Crystal, Space group, System, Method, Remark, Result
LaY2Co2B2O3, I4/mmm, +0.5% isotropic strain within the (001) plane, PET-OMat-S (machine-learned potential), -, volume 12.7 Å³ per atom
W2TaS2Se2Te2, P3m1, -, PBEsol+SOC, -, electronic DOS in a window of about ±0.2 eV centered on the Fermi energy 0.452 states/eV per atom
Sr4Ag3Sn, Pmm2, +2% isotropic strain within the (001) plane, CHGNet 0.3.0 (machine-learned potential), -, volume 34.0 Å³ per atom
YGe3, Cmcm, -, hybrid DFT (HSE06), -, volume 20.5 Å³ per atom
vacancy-ordered double perovskite potassium hexabromostannate, Fm-3m, -, DFT (PBEsol), doubtful, directionally averaged hole effective mass (harmonic mean) 1.028 m_e
Mg2NiCu3, R-3m, -, PET-OMat-S (machine-learned potential), -, lowest zone-center optical phonon frequency (negative if imaginary) 98.44 1/cm
Mg4Ta2Pd3Ir3, P4/mmm, -, rev-vdW-DF2, -, volume 15.6 Å³ per atom
KAlTe2, Immm, -, r2SCAN+D3(BJ), doubtful: it includes the strain energy of another functional's geometry, formation energy -0.86 eV/atom
SrMgTi2N4, P4mm, -, GLLB-SC, -, theoretical Eg 2.09 eV
Ti3ZrBi2P2, P-3m1, P3m1 order with 4% unlike pairs, PET-OMat-S (machine-learned potential), -, ΘD (elastic) 326.4 K
Ir6Ge2Si, P-62m, -, rMS-RPBEl, -, formation energy -0.08 eV/atom
C16H12N2O8PtS4, P-1, at 8 GPa, rVV10, -, lowest zone-center optical phonon frequency (negative if imaginary) 78.79 1/cm
SrRh2SiGe, P4/nmm, -, MS1, doubtful, electronic DOS in a window of about ±0.2 eV centered on the Fermi energy 0.514 states/eV per atom
TlAgMnSnCl6, R3, with the lattice vectors of TlAgMnSnBr6, hybrid DFT (HSE06), -, magnetic moment 0.50 Bohr magnetons per atom
carbon diselenide, Cmce, under 6 GPa, DD-r2SCANH, -, theoretical Eg 1.53 eV
Mg3PdAu5Zn3, Imm2, -, DFT (PBEsol), -, electronic DOS in a window of about ±0.4 eV centered on the Fermi energy 0.259 states/eV per atom
Ti5WRe4, P4/mmm, under 4 GPa, DFT-LDA, -, electronic DOS in a window of about ±0.2 eV centered on the Fermi energy 0.944 states/eV per atom
Nb7Ru, Im-3m, -, hybrid DFT (HSE06), -, volume 17.1 Å³ per atom
Pt5Ni, P4/mmm, no spin, DFT-LDA, doubtful: it includes the strain energy of another functional's geometry, E − E(FM start) -3.35 meV per Ni atom
HfTi2Zn2Al2, C2/m, -, DFT (r2SCAN), -, volume 16.3 Å³ per atom
4H-ZnS, P63mc, -3% uniaxial strain along [1-100], Stillinger-Weber (force field), -, "energy relative to the unstrained structure 4.062 meV per atom; uniaxial stress (+ tensile, − compressive) -2.340 GPa"
L12 uranium trialuminide, -, +2.25% axial strain along [001] at fixed cross-section, TM, not the ground state, "electronic DOS in a window of about ±0.2 eV centered on the Fermi energy 0.964 states/eV per atom; electron spin polarization in an energy window around EF 53.49 %; largest on-site spin moment 2.101 μB; energy relative to the unstrained structure 4.278 meV per atom; uniaxial stress (+ tensile, − compressive) 3.378 GPa"
Sr2Cu2O5, Pbam, -1% uniaxial strain along [001], PBEsol+DMFT, -, largest long-lived d-shell local moment in the paramagnetic state 0.031 μB; largest equal-time local magnetic moment of any d shell 0.862 μB; mass enhancement m*/m 1.157
HfTi2Te6, P-31m, -, r2SCAN+D3(BJ), -, lattice constant a 6.668 Å; c-axis lattice parameter 6.597 Å; ρ 6.797 g/cc; ⟨dNN⟩ 2.789 Å; smallest first-neighbour distance of hafnium 2.846 Å; longest Hf bond length in the first coordination shell 2.846 Å